Calculated properties

1. HoErNCl₃ (C2/m, monoclinic): r²SCAN+rVV10 shifted to the HSE06 gap (remark: 4f levels left out) direct-transition absorption onset at α = 1 × 10⁴ cm⁻¹ 3.88 eV, calculated absorption onset energy minus bandgap 0.82 eV, direct-transition absorption onset at α = 10 × 10⁴ cm⁻¹ 4.64 eV, direct absorption coefficient at 589 nm 0.00 per μm, ideal solar conversion efficiency of a 0.5 micron thick PV cell without phonon-assisted absorption 0.1 %